Calculated properties

Formula; Space group; Case; Functional; Remark; Result
PdAu2Cu2Zn2; C2/m; (001) surface, 12.5 Å film; r2SCAN+SOC; -; computed bandgap energy 0.0 eV
RaBe2P2(100); I4/mmm, tetragonal; 9.4-Å-thick slab; r2SCAN; -; CBM depth below vacuum 3.5 eV
Hf3O; R-3c, rhombohedral; -; MS-PBEl; -; electronic DOS in a window of about ±0.4 eV centered on the Fermi energy 0.428 states/eV per atom
Y2Ge3; Immm, orthorhombic; -; r2SCAN; -; electronic DOS in a window of about ±0.4 eV centered on the Fermi energy 0.326 states/eV per atom
V4N3(100); I4/mmm, tetragonal; 4.0-Å-thick slab; HISS; -; electronic DOS in a window of about ±0.2 eV centered on the Fermi energy 0.251 states/eV per atom
Co4PtNi4; I4/mmm; (110) surface, 15.9 Å film; r2SCAN; -; "average nearest-neighbor distance 2.437 Å; separation of the film's two opposite outermost atomic planes 14.27 Å; shortest interatomic distance d_min 2.385 Å"
CuAsO4(110); I41md, tetragonal; 9.0-Å-thick slab; r2SCAN; -; IP 7.8 eV
Ca3Mg4Sc; P4/mmm; (110) surface, 10.7 Å film; PET-OMAD-S (machine-learned potential); -; γ_surf 0.6 J m⁻²
HfPdGa2(100); Pnma, orthorhombic; 13.0-Å-thick slab; r2SCAN; -; electron work function 4.3 eV
InGa2AlSb4; I-4; neutral In vacancy, 32-atom cell, from the pure elements; HSE06; doubtful: it includes the strain energy of another functional's geometry; formation energy 3.1 eV
VRh3(0001); P63/mmc, hexagonal; 8.5-Å-thick slab; LDA; -; electronic DOS in a window of about ±0.2 eV centered on the Fermi energy 1.203 states/eV per atom
Ta6MoC7; C2/m, monoclinic; Sc_{Ta} (site 1 of 3), 1 out of 18; r2SCAN+SOC; -; electronic DOS in a window of about ±0.4 eV centered on the Fermi energy 0.319 states/eV per atom
HfTi2GeO8; Immm, orthorhombic; P_{O} (next to 1 Hf and 2 Ti), 1 out of 32; r2SCAN; -; "total spin moment per cell 1 μ_B; highest spin magnetic moment among all atomic sites 0.489 μ_B"
NbIr; P4/mmm, tetragonal; -; r2SCAN+SOC; -; electronic DOS in a window of about ±0.4 eV centered on the Fermi energy 0.827 states/eV per atom
Ca2LaAg2Ge2; -; (11-20) film, about 11 Å thick (on the ordered crystal's own axes), with Cu for the outermost Ag; HSEsol; -; computed bandgap energy 0.0 eV
CoAsO4(110); Imma, orthorhombic; 4.0-Å-thick slab; r2SCAN; -; highest spin magnetic moment among all atomic sites 1.726 μ_B
Mg3Cd3S2Se4; P3m1; Cl substituting for S (next to 4 Mg), 1 in 8; HSE06; doubtful: it includes the strain energy of another functional's geometry; energy of substitution 1.3 eV
Ca4ZnAl; P4/mmm, tetragonal; -; OFR2; -; computed bandgap energy 0.0 eV
Ca2LaCu4Si4; Immm, orthorhombic; V_{Cu}^0 (3-fold site), simulation box of 33 atoms; LDA; -; electronic DOS in a window of about ±0.4 eV centered on the Fermi energy 0.456 states/eV per atom
InGaAlP3(110); Cmc21, orthorhombic; 3.9-Å-thick slab; PBEsol; -; CBM depth below vacuum 3.5 eV
WP2; C2/m; neutral P interstitial, 36-atom cell; r2SCAN; -; electronic DOS in a window of about ±0.4 eV centered on the Fermi energy 0.289 states/eV per atom
MgMnSi(100); P4/nmm, tetragonal; 5.7-Å-thick slab; HSEsol; doubtful; electron work function 4.2 eV
MgCd2Se3; P-3m1; -; PET-OMAD-S (machine-learned potential); -; average volume per atom 22 A^3/atom
ZrSn3S7Se; Pm, monoclinic; two-dimensional structure, 2 layers thick; r2SCAN+D3(BJ); -; IP 6.5 eV